Calculations on K4U3TiO12 (space group I4/mmm) with HSE06 yield a largest unsigned sphere-projected magnetic moment among uranium sites of 0.87 μB.

Calculations on K2CdGeTe4 (space group I-42m) with r2SCAN+rVV10 yield a ⟨V_Bader⟩(K) of 21.4 Å^3, a ⟨V_Bader⟩(Cd) of 22.8 Å^3, a ⟨V_Bader⟩(Ge) of 19.6 Å^3 and a ⟨V_Bader⟩(Te) of 44.1 Å^3.

Calculations on Hf6IrSn2 (space group P-62m) with r²SCAN yield a n(Hf 5d) per atom summed over filled states of 3.1, an occupied Hf 5d band center relative to the Fermi level of -1.92 eV, a n(Ir 5d) per atom summed over filled states of 7.8, an occupied Ir 5d band center relative to the Fermi level of -3.61 eV, a n(Sn 5s) per atom summed over filled states of 1.3 and an occupied Sn 5s band center relative to the Fermi level of -8.13 eV.

With r²SCAN, we obtain for O9P3Pd (space group P-1, #2) a bulk modulus of 28 GPa.

With r2SCAN with spin–orbit coupling, we obtain for In4GeSe4 (space group Pa-3) a valence-band spin splitting of 0.00 meV, a k-linear spin-splitting coefficient of the valence band of 0.00 eV Å, a conduction band spin-splitting energy of 0.00 meV and a spin-splitting parameter α of the conduction band of 0.00 eV Å.

Calculations on Ca2GaMoO6 (space group P21/c) with r2SCAN+U yield an elastic stiffness C46 of -8.5 GPa.

With r²SCAN, we obtain for Ba2MgO6Sb (space group R-3m, #166) a ⟨V_Bader⟩(Ba) of 22.9 Å^3, a ⟨V_Bader⟩(Mg) of 4.5 Å^3, a ⟨V_Bader⟩(Sb) of 8.7 Å^3 and a ⟨V_Bader⟩(O) of 14.2 Å^3.

Calculations on La3Ni2Zn (space group P21/c, #14) with r²SCAN yield a ⟨V_Bader⟩(La) of 24.8 Å^3, a ⟨V_Bader⟩(Ni) of 22.7 Å^3 and a ⟨V_Bader⟩(Zn) of 18.5 Å^3.

Calculations on Au2K4PSb (space group Amm2, #38) with r2SCAN+rVV10 yield a n(K 3p) per atom summed over filled states of 6.0, a DOS-weighted average of E − E_VBM over occupied K 3p states of -14.77 eV, a n(Au 5d) per atom summed over filled states of 9.7, a DOS-weighted average of E − E_VBM over occupied Au 5d states of -3.88 eV, a n(Sb 5s) per atom summed over filled states of 1.7 and a DOS-weighted average of E − E_VBM over occupied Sb 5s states of -8.55 eV.

With r²SCAN, we obtain for BiO6SnTa (space group P-31c, #163) a hydrostatic pressure coefficient of the energy gap of -23.9 meV/GPa, a calculated bandgap volume deformation potential αV of 3.29 eV, a calculated V(∂Eg^dir/∂V) of 3.29 eV and an incompressibility K of 138 GPa.

With r2SCAN+rVV10, we obtain for Tl3NpSe4 (space group C2/c) a calculated lowest direct bandgap of 0.35 eV and a bandgap calculated with spin–orbit coupling (SOC) of 0.27 eV.

With r²SCAN, we obtain for GeMnO (space group Pmn21, #31) an elastic stiffness C44 of 59.4 GPa, an elastic stiffness C55 of 53.5 GPa and an elastic stiffness C66 of 36.0 GPa.

Calculations on AlLa2OSr (space group P4/mmm, #123) with r2SCAN+rVV10 yield a formation energy per atom of -1.40 eV/atom.

With r²SCAN, we obtain for Sc5Ir2In4 (space group Pbam) a n(Sc 3d) per atom summed over filled states of 1.8, an occupied Sc 3d band center relative to the Fermi level of -1.99 eV, a n(Ir 5d) per atom summed over filled states of 8.1, an occupied Ir 5d band center relative to the Fermi level of -2.73 eV, a n(In 5s) per atom summed over filled states of 1.2 and an occupied In 5s band center relative to the Fermi level of -5.97 eV.

Calculations on Ni4Zn3Zr (space group Pmma, #51) with r²SCAN yield an absorptive part of the interband relative permittivity at 3 eV of 16 and an absorptive part of the interband relative permittivity at 5 eV of 7.6.

Calculations on Ga2PtY (space group Cmcm, #63) with r²SCAN yield a reflectivity (450 nm) of 47 %, a reflectivity (550 nm) of 53 %, a reflectivity (633 nm) of 54 % and a reflectivity (650 nm) of 54 %.

Calculations on Cd2PoSe (space group P-4m2, #115) with r2SCAN+rVV10 shifted to the HSE06 gap yield a calculated E_onset − Eg of 0.04 eV, a threshold energy for direct absorption of 10 per micrometer of 2.28 eV, an absorption coefficient at 589 nm from direct transitions of 8.7 per μm and an ideal solar conversion efficiency of a 0.5 micron thick PV cell without phonon-assisted absorption of 15.1 %.

With r²SCAN, we obtain for KNpPtS3 (space group Cmcm, #63) a NN Pt–S separation of 2.36 Å, a NN Np–S separation of 2.73 Å and a NN K–S separation of 3.25 Å.

With r2SCAN+rVV10, we obtain for Se2Te (space group C2, #5) an elastic stiffness C44 of 28.9 GPa, an elastic stiffness C55 of 25.2 GPa, an elastic stiffness C66 of 10.9 GPa, an elastic stiffness C15 of 6.7 GPa, an elastic stiffness C25 of -8.3 GPa and an elastic stiffness C35 of 3.0 GPa.

Calculations on Au2Pt (space group P-3m1, #164) with r²SCAN yield a ⟨V_Bader⟩(Pt) of 16.8 Å^3 and a ⟨V_Bader⟩(Au) of 16.6 Å^3.

With r²SCAN, we obtain for OPSc2 (space group R-3m, #166) a V/N of 14.7 A^3/atom.

With r²SCAN, we obtain for Fe3Al3Si2 (space group P-1) an elastic stiffness C45 of -1.4 GPa, an elastic stiffness C46 of -11.1 GPa and an elastic stiffness C56 of 1.1 GPa.

With r2SCAN+rVV10, we obtain for HI2Y (space group R3m, #160) a mean atoms-in-molecules (AIM) charge on Y of 1.92 e, a mean atoms-in-molecules (AIM) charge on H of -0.66 e and a mean atoms-in-molecules (AIM) charge on I of -0.63 e.

Calculations on Au3Ba2Ga4Zn (space group P-4m2, #115) with r²SCAN yield a bare conduction-electron plasma energy Ep of 4.56 eV, a lowest principal unscreened plasma frequency of 3.63 eV, a lowest bulk plasmon energy of 11.07 eV, a −Re(ε)/Im(ε) at a wavelength of 633 nm of 0.46, a solar absorptivity of the opaque material of 36 % and a daylight transmission at 10 nm thickness of 25 %.